DFT results

Within GGA-PBEsol, Ti2SiPb [P-6m2] (-0.5% biaxial strain in the (0001) plane) is found to have a near-Fermi-level density of states (DOS, window half-width ≈ 0.2 eV) of 0.671 states/eV per atom, an E$_{strain}$ of 0.489 meV/atom and a mean in-plane stress (negative in compression) of -0.556 GPa.
Within PW91, CaPbNb$_2$O$_6$ (calcium lead niobium oxide) [P4/mmm, No. 123] is found to have a near-Fermi-level density of states (DOS, window half-width ≈ 0.2 eV) of 0.329 states/eV per atom.
intermetallic NiPt [P4/mmm, No. 123] (keeping the NiFe lattice) was studied in PET-OMat-S (machine-learned potential), where its modulus of rigidity (Hill average) equals 167.2 GPa, its VRH Young's modulus equals 452.3 GPa, its C$_{11}$ equals 947.6 GPa, its C$_{12}$ equals 299.4 GPa, its C$_{13}$ equals 407.2 GPa and its C$_{33}$ equals 579.0 GPa.
intermetallic GdPd$_3$Ga$_2$ [P6/mmm, No. 191] was studied in PBE+U, where its lattice constant a equals 9.664 Å and its c lattice constant equals 4.096 Å.